Simulation summary

With DFT-r2SCAN, we obtain for tetragonal Pb$_2$Fe$_2$OS$_2$F$_2$ (I4/mmm, No. 139) (-3% isotropic strain within the (001) plane) a lattice parameter a of 3.873 angstrom, a c-axis length of 19.26 angstrom, a volumetric mass density of 7.407 g/cm3, an average nearest-neighbor distance ⟨d$_{NN}$⟩ of 2.335 angstrom, a shortest O nearest-neighbour distance of 1.936 angstrom and a maximum first-shell bond length around oxygen of 1.936 angstrom. With DFT-r2SCAN, we obtain for InAlBi2 (P-4m2) (on the lattice of InAlSb2) a calculated E$_g$ of 0.00 eV. Calculations on orthorhombic LaAlOTe$_2$ (Pca2$_1$, No. 29) with GW (G₀W₀@PBE) yield a calculated E$_g$ of 1.26 eV. Calculations on CaCu2Se2 (P-3m1) with DFT-HSE06 yield a calculated minimum direct band gap of 1.828 eV and a hole effective mass (harmonic mean over directions) of 0.335 m0. With PET-OMat-S (machine-learned potential), we obtain for monoclinic Ag$_2$HgSnSTe$_3$ (Cm, No. 8) an incompressibility of 37 GPa. With SG4, we obtain for tetragonal Mg$_5$S$_4$Te (I$\bar{4}$m2, No. 119) (+1% isotropic strain within the (001) plane) a strain energy of 0.506 meV/atom and a mean in-plane stress σ$_∥$ (positive = tensile) of 0.330 GPa. Calculations on Ba2Cd3Ge (R-3m) with DFT-PBEsol (remark: doubtful) yield a c-axis length of 15.73 angstrom. With DFT-r2SCAN, we obtain for trigonal CsGaSbH (P3m1, No. 156) a calculated minimum direct band gap of 0.916 eV. With optB88-vdW, we obtain for cubic BaCaZnSn (F$\bar{4}$3m, No. 216) a formation energy per atom of -0.54 eV per atom. With WC, we obtain for CdZn6Se7 (R3m) (remark: doubtful: it includes the strain energy of another functional's geometry) a formation energy per atom of -0.59 eV per atom. With PET-MAD-S 1.6 (machine-learned potential), we obtain for orthorhombic HfSn$_3$O$_8$ (C222, No. 21) a volume per atom of 13.8 Å³ per atom. With DFT-PBEsol, we obtain for trigonal GaAl$_3$As$_3$Sb (P3m1, No. 156) (+1.2% isotropic strain within the (0001) plane) (remark: without LO-TO splitting) a highest phonon wavenumber at q = 0 (without LO–TO splitting) of 358 cm^-1. With DFT-PBEsol, we obtain for cubic ZrNiCuIn (F$\bar{4}$3m, No. 216) a D(E) averaged from about 0.2 eV below to about 0.2 eV above E$_F$ of 0.434 states/eV per atom, an average v$_F$ of 3.924 10⁵ m/s, a G$_{VRH}$ of 57.87 GPa, a Young's modulus E in the Hill approximation of 153.3 GPa, an elastic stiffness coefficient c$_{11}$ of 192.9 GPa and an elastic stiffness coefficient c$_{12}$ of 122.3 GPa. Calculations on Mg3PtAl3Si2 (P-62m) with DFT-HSE06 yield a calculated E$_g$ of 0.00 eV. Calculations on orthorhombic HRhTe$_2$ (Pmn2$_1$, No. 31) with HSE06+D3(BJ) yield an incompressibility of 39 GPa. Calculations on cubic Na$_2$HgTe (Fm$\bar{3}$m, No. 225) with DFT-HSE06 yield a calculated minimum direct band gap of 1.202 eV. With DFT-PBEsol, we obtain for triclinic SnPbCl$_4$ (P$\bar{1}$, No. 2) a hole effective mass (harmonic mean over directions) of 1.715 m0, a G$_{VRH}$ of 8.61 GPa, a Young's modulus E in the Hill approximation of 22.84 GPa, a frequency of the highest optical mode at Γ in the computed cell of 205.7 cm^-1, a mixing energy relative to PbCl$_2$ and SnCl$_2$ in the P21/m structure of 1.606 meV/atom and a VRH Poisson's ratio of 0.326. With DFT-HSE06, we obtain for orthorhombic K$_4$SiGeSb$_4$ (I222, No. 23) (using the K$_4$SiGeAs$_4$ cell parameters) a calculated E$_g$ of 0.75 eV. With DFT-HSE06, we obtain for monoclinic Ag$_2$CdSiSe$_3$Te (Cm, No. 8) (remark: without LO-TO splitting) a highest phonon wavenumber at q = 0 (without LO–TO splitting) of 410 cm^-1. With vdW-DF-cx, we obtain for Ca4CoCuAg2N2 (I4/mmm) a net magnetization of 0.11 μ_B/atom. With mBEEF, we obtain for trigonal Pt$_4$Se$_3$S$_5$ (P3m1, No. 156) a calculated minimum direct band gap of 0.922 eV. With PET-MAD-S 1.6 (machine-learned potential), we obtain for monoclinic Lu$_4$Te$_5$S (Pm, No. 6) a volume per atom of 31.9 Å³ per atom. With DFT-r2SCAN, we obtain for rhombohedral scandium(III) selenide (R$\bar{3}$c, No. 167) a lattice parameter a of 6.743 angstrom, a c-axis length of 18.50 angstrom, a volumetric mass density of 4.470 g/cm3 and an average nearest-neighbor distance ⟨d$_{NN}$⟩ of 2.681 angstrom. As measured, Sc2Se3 (Sc2S3 type, orthorhombic, Fddd) has a density of 4.55 g/cm³ (298 K). Calculations on orthorhombic BaPt$_2$Au$_3$ (Cmmm, No. 65) with DFT-r2SCAN yield a formation energy per atom of -0.57 eV per atom. Calculations on orthorhombic Mg$_2$SnGeN$_4$ (Pmn2$_1$, No. 31) with PET-OMat-S+D3(BJ) (machine-learned potential) yield a G$_{VRH}$ of 73.12 GPa, a Young's modulus E in the Hill approximation of 186.4 GPa, a VRH Poisson's ratio of 0.275, an aggregate compressional wave velocity V$_P$ of 7.004 km/s, a polycrystalline shear wave velocity of 3.903 km/s and a Debye temperature (elastic) of 553.2 K. With DFT-r2SCAN, we obtain for hexagonal RuNi$_2$Cu (P$\bar{6}$m2, No. 187) (-2.25% [1$\bar{1}$00] uniaxial strain) a D(E) averaged from about 0.2 eV below to about 0.2 eV above E$_F$ of 1.004 states/eV per atom, an average v$_F$ of 3.407 10⁵ m/s, a free-carrier plasma energy averaged over all directions of 6.182 eV, a (ρλ)_avg over directions of 6.387 10⁻¹⁶ Ω m², a strain energy of 4.407 meV/atom and a uniaxial stress σ (positive in tension) of -5.661 GPa. With SevenNet-0 (machine-learned potential), we obtain for orthorhombic Ca$_2$La$_2$Zn (Cmcm, No. 63) an incompressibility of 25 GPa. With DFT-r2SCAN, we obtain for orthorhombic CaGe (Cmcm, No. 63) (+3% biaxial strain parallel to (001), zero out-of-plane strain) a lowest optical-branch frequency at the BZ center (negative for an imaginary mode) of 76.91 cm^-1. With HSE06+D3(BJ), we obtain for monoclinic Sn$_2$TiSe$_4$Te$_2$ (C2/m, No. 12) (at 6 GPa) a D(E) averaged from about 0.2 eV below to about 0.2 eV above E$_F$ of 0.253 states/eV per atom. Calculations on ferroelectric LiTaO3 (R3c) (+1.5% uniaxial strain along [0001]) with PET-OMat-S (machine-learned potential) yield a lowest optical-branch frequency at the BZ center (negative for an imaginary mode) of 137.6 cm^-1, a directionally averaged lattice thermal conductivity κ$_L$ at 300 K of 5.300 W/mK, a 300 K lattice thermal conductivity (LTC) transverse to the c axis of 4.784 W/mK, a lattice thermal conductivity in the c direction at 300 K of 6.332 W/mK and an isotopically pure lattice thermal conductivity κ$_{pure}$ at 300 K, averaged over x, y and z of 5.309 W/mK. Measurements on unstrained LiTaO3 (R3c) find a thermal conductivity of 4.2 W/(m K) (single crystal) and a thermal conductivity of 4.4 W/(m K) (298 K). Calculations on RuNi8 (I4/mmm) with DFT-PBEsol yield a polycrystalline shear wave velocity of 3.347 km/s and a Debye temperature (elastic) of 503.9 K. Calculations on tetragonal AuAgCu (I4mm, No. 107) with DFT-PBEsol yield a calculated E$_g$ of 0.00 eV.